{"formula": "uncovered (111) face of iridium", "case": "surface Ir atom (bonded to 9 Ir, and to C of the adsorbate; 0.1 Å above the adsorbate-free surface's top heavy atom) beside intact adsorbed (1,3-cyclohexadiene)(methylcyclopentadienyl)iridium, θ = 0.98 nm⁻²", "xc": "r²SCAN+rVV10", "remark": "partly dissociated, with a bond stretched by over 18%", "Ir-Ir bond length (min) [Å]": 2.67, "maximum bond distance r_max(Ir–Ir) [Å]": 2.85, "Ir–C bond length to the adsorbate [Å]": 2.10}